Calculations on ordered InP0.5Sb0.5 (space group R3m) (P = 6 GPa) with PBE yield a mean atomic volume of 28.1 Å³ per atom.
With r2SCAN, we obtain for KCaZrTaO6 (space group F-43m) (at 4 GPa) a mean atomic volume of 13.1 Å³ per atom.
Calculations on Li6SiWS8 (space group P-42m) with PET-MAD-S 1.6 (machine-learned potential) yield a mean atomic volume of 26.6 Å³ per atom.
Calculations on Ga2AlP3 (space group Imm2) with GFN1-xTB (tight binding) yield a mean atomic volume of 22.1 Å³ per atom.